Simulation summary

Pb2SeTe in No. 59, neutral interstitial lead, 32-atom supercell by r²SCAN -> largest host-atom relaxation distance 0.493 Å
SrLiCuO2 in No. 115 by HSE06 -> lattice constant a 5.382 Å, lattice parameter c 9.868 Å, density 4.417 g/cm3, mean nearest-neighbor separation 1.949 Å, mean separation ⟨d⟩ between copper and its 2 closest neighbors 1.843 Å
TlCrVI6 in No. 149, (11-20)-oriented surface, slab thickness = 14.2 Å by HISS -> EA 4.78 eV
InGaAl2N4 in P-42c, Ge substituting for In, 1 in 4 by r²SCAN -> energy of substitution 1.47 eV
FrAuCl3 in No. 139, nickel atom occupying a gold lattice site (4-fold site), 1 out of 8 by r2SCAN+rVV10 -> total magnetic moment per cell 1 μ_B, maximum atom-resolved spin moment 1.086 μ_B
YZrPSe in No. 160 by r²SCAN -> electronic density of states near the Fermi level (within about 0.4 eV) 0.327 states/eV per atom
Hf4In2BN in No. 164, (10-10)-oriented surface, slab thickness = 14.4 Å by optB88-vdW -> work function φ 3.87 eV
ScZrSnC in No. 187, phosphorus atom occupying a carbon lattice site, 1 out of 8 by LDA (remark: doubtful: it includes the strain energy of another functional's geometry) -> energy of substitution -0.59 eV